DFT results

We ran optB88-vdW on a sheet of trigonal Ga2 S1 Se1 (P3m1) (1 ML) (remark: doubtful) and found that its VBM depth below vacuum is 6.26 eV.
We ran PBE on a (110) slab of cubic B1 N1 (F-43m) (d_slab = 5.1 Å) and found that its VBM depth below vacuum is 6.48 eV.